First-principles data

Task: estimate the r²SCAN result for cubic ZrCo$_{2}$Ge(210) [Fm$\bar{3}$m, no. 225].
Answer: work function φ 3.9 eV

Task: estimate the PBEsol result for tetragonal Zn$_{3}$Ir$_{3}$Ni$_{2}$ [P4/mmm, no. 123].
Answer: total magnetic moment per atom 0.0 Bohr magnetons per atom

Q: What does r²SCAN+rVV10 give for trigonal La$_{2}$BaGeS$_{2}$ [P$\bar{3}$m1, no. 164]?
A: The total magnetic moment per atom is 0.0 Bohr magnetons per atom.

Task: estimate the r²SCAN result for monoclinic Hf$_{5}$InLa$_{3}$Se$_{3}$S$_{10}$ [C2/m, no. 12].
Answer: crystal density 6.20 g/cm³, cohesive energy 5.68 eV atom⁻¹ and total density of states (TDOS) at E$_{F}$ 0.274 per eV per atom

Task: estimate the r²SCAN result for Pb8Mo7O28(AsO4) [P-4].
Answer: crystal density 6.89 g/cm³, energy relative to the most stable decomposition products 20 meV/atom, cohesive energy 5.12 eV atom⁻¹ and total density of states (TDOS) at E$_{F}$ 0.30 per eV per atom

Q: What does r²SCAN give for orthorhombic InTiB [Cmcm, no. 63]?
A: The formation enthalpy is -0.5 eV atom⁻¹.

Task: estimate the r²SCAN result for orthorhombic Mo$_{4}$SiB$_{2}$ [Cmmm, no. 65].
Answer: average volume per atom 12 Å³ per atom

Task: estimate the HSE06 result for triclinic WTl$_{2}$O$_{4}$ [P$\bar{1}$, no. 2].
Answer: calculated smallest direct gap 3.23 eV

Task: estimate the the study of adsorption in HSE06+D4 (starting from r²SCAN's structures) result for orthorhombic ordered Mg$_{0.8}$Zn$_{0.2}$O(150) [Immm, no. 71].
Answer: E$_{ads}$(H) from HSE06+D4 1.38 eV

Q: What does r²SCAN+U give for rhombohedral NiCr$_{3}$Ru$_{4}$B$_{8}$O$_{24}$ [R$\bar{3}$, no. 148]?
A: The formation enthalpy is -2.1 eV atom⁻¹.

Q: What does r²SCAN give for tetragonal Mo$_{2}$TiB$_{2}$(201) [P4/mbm, no. 127] (slab: large)?
A: The C adsorption energy (r2SCAN) is 1.71 eV, the O adsorption energy (r2SCAN) is -1.90 eV and the r2SCAN adsorption energy of C relative to that of O is 3.62 eV.

Q: What does r²SCAN give for cubic NbAlBa$_{2}$O$_{6}$ [Fm$\bar{3}$m, no. 225]?
A: The high-frequency dielectric constant ε$_{∞}$ is 4.53, the min. optical phonon freq. (Γ point) is 139 cm-1 and the highest optical phonon frequency for q → 0 including the nonanalytic term is 761 cm-1.